DFT results

When TlCrSn2Se6 (No. 12) is calculated with r2SCAN+rVV10, the highest hole effective mass in any crystal direction is 1.38 m0, the valence-band DOS effective mass is 0.62 m0, the energy separation to the next band at the valence band maximum is 0.50 eV and the smallest energy separation to the next band among states near the valence band maximum is 0.40 eV. When BaSmCuS3 (Cmcm) is calculated with HSE06, the formation energy is -1.92 eV atom⁻¹. We ran r2SCAN+rVV10 on Rb2Sn2O3 (No. 166) and found that its mass density is 4.77 g/cm³, its E_compound − E_competing phases is -53 meV/atom and its cohesive energy is 4.04 eV atom⁻¹. We ran r2SCAN on Sc2AsSe (No. 194) and found that its mass density is 4.91 g/cm³, its E_compound − E_competing phases is -12 meV/atom, its cohesive energy is 5.13 eV atom⁻¹ and its density of states at the Fermi energy is 0.53 per eV per atom. We ran HSE06 on Ba2LuAsO6 (No. 225) and found that its formation energy is -2.65 eV atom⁻¹. We ran r2SCAN with spin-orbit coupling, by independent particles and with the shift to HSE06's gap, at long wavelengths on SeBr2Cl2 (I-42m) (gap: HSE06, wavelength: 589, thickness: 500) and found that its zero-frequency IPA refractive index n(0) including spin–orbit interaction is 2.32 and its Δn(ω→0) (IPA+SOC) is 0.145. We ran r2SCAN on SrZnO2 (No. 62) and found that its highest hole effective mass in any crystal direction is 43.39 m0, its energy separation to the next band at the valence band maximum is 0.01 eV, its closest approach in energy of the next band to the lowest conduction band in the vicinity of the CBM is 1.27 eV and its smallest energy separation to the next band among states near the valence band maximum is 0.00 eV. We ran r2SCAN, of the electrons alone on Na2TlAgBr4 (P4/mmm) and found that its refractive index (RI) is 2.007 and its birefringence δ is 0.005. When MoPoO4(SO4) (No. 156) is calculated with r2SCAN, the atomic volume is 13.7 Å³/atom. When In4Te7Cl2 (P2/m) is calculated with r2SCAN+rVV10, the formation energy is -0.56 eV atom⁻¹. In experiments on TlS (I4/mcm), the band gap is 0.9 eV. When tetragonal TlS (No. 140) is calculated with r2SCAN, the theoretical energy gap is 0.83 eV. When ThPaPt4 (No. 107) is calculated with PBEsol, the line resistivity at 8 nm linewidth and 300 K (square cross-section) is 23.0 μΩ cm. When Ti2Tc (I4/mmm) is calculated with r2SCAN, the shear elastic modulus is 67.6 GPa and the Young's modulus is 177 GPa. When Sc4Ru7Ge6 (No. 229) is calculated with r2SCAN, the formation energy is -0.65 eV atom⁻¹. We ran r2SCAN+rVV10 on Cs2HAsO4·2H2O (No. 14) and found that its formation energy is -1.48 eV atom⁻¹. We ran r2SCAN on Lu3Pd2CuAl3 (No. 189) and found that its solar absorptivity of a planar surface is 38 %, its plasmonic quality factor −ε1/ε2 at 532 nm is 0.18, its reflectivity R(λ = 532 nm) is 56 % and its light transmittance τv of a layer of thickness 10 nm under daylight illumination is 25 %. When LiNiBe2 (Fm-3m) is calculated with r2SCAN, the net magnetic moment μ is 0.00 μB per atom. We ran r2SCAN on BaPbSn2O6 (No. 44) and found that its atomic volume is 13.9 Å³/atom. We ran r2SCAN+rVV10 on Mg2Sb (No. 164) and found that its atomic volume is 29.7 Å³/atom. We ran HSE06 on PbPo(BO3)2 (R-3) and found that its theoretical energy gap is 3.79 eV. When YAg4In (No. 216) is calculated with r2SCAN, the formation energy is -0.25 eV atom⁻¹. When Fe2VSi (No. 225) is calculated with r2SCAN, for the best-conducting or the mean polarisation (remark: above a zero of ε1 at 0.70 eV that is too damped to count), the lowest plasmon energy for the electric field along the most conductive direction or averaged over directions is 21.76 eV. When Rb5BrF4 (No. 166) is calculated with DD-RSH-CAM with spin-orbit coupling, the theoretical energy gap is 7.41 eV. When K2SiP2 (Ibam) is calculated with the Bethe-Salpeter equation (on r2SCAN's bands), the Eb^BSE (lowest singlet exciton) is 0.640 eV, the energy of the first non-dark singlet exciton relative to the lowest singlet is 0.000 meV and the singlet–triplet energy gap ΔEST is 155.1 meV.